First-principles data

formula  space group  system  method  remark  result
TaSiCSn  Pmm2, No. 25  -  GGA-PBEsol  -  volume per atom 17.0 A^3/atom
C<sub>4</sub>H<sub>12</sub>Br<sub>4</sub>FeAs  F-43m, No. 216  at 3 GPa  G0W0+BSE  -  E<sub>b</sub>^exc of the direct-exciton ground state 1.750 eV; spectral position of the lowest-energy bright exciton 3.535 eV; index of refraction at 589 nm (excitons included) 1.809
Cr3Pd  Pm-3n  -  r²SCAN  -  average DOS within approximately ±0.2 eV of the Fermi level 1.400 states/eV per atom
CuCl2  P21/c  -  MN15  -  calculated band-gap energy 3.60 eV
Ge<sub>2</sub>Bi<sub>2</sub>S<sub>5</sub>  P3m1, No. 156  P3m1-type order, 43% pairs of dissimilar atoms  r2SCAN+rVV10  -  volume per atom 23.4 A^3/atom
Pd<sub>2</sub>NiSn<sub>4</sub>  R-3m, No. 166  +4.5% axial strain in the [1-100] direction  r2SCAN+rVV10  -  volume per atom 20.1 A^3/atom
MgFe<sub>2</sub>Pd<sub>9</sub>  I4/mmm, No. 139  I4/mmm-type order, 67% pairs of dissimilar atoms  EAM (force field)  -  transverse elastic wave velocity in the polycrystal 2.131 km/s; Debye temperature from elastic constants 292.6 K
BaHfBi<sub>2</sub>O<sub>8</sub>  C2/m, No. 12  -  GGA-PBEsol  -  volume per atom 15.7 A^3/atom
Sc<sub>3</sub>Cu<sub>3</sub>SeS<sub>5</sub>  P31m, No. 157  -  HSE  -  volume per atom 18.9 A^3/atom
GaAl4B3P8  Cm  -  SevenNet-0 (machine-learned potential)  -  formation energy per atom -0.29 eV per atom
MgLa<sub>3</sub>Fe  Pm-3m, No. 221  -  rSCAN  -  volume per atom 30.4 A^3/atom
YbMn<sub>2</sub>Ge<sub>2</sub>  I4/mmm, No. 139  -  MS-B86bl  not the ground state; 4f moments left out  net magnetization 0.95 μ_B/atom